Computed values

## Ba3SrNi2As2O12 [P-4m2]
CHGNet 0.3.0 (machine-learned potential) results
lowest q = 0 optical phonon frequency ν_opt (minus sign if imaginary): 52.73 cm-1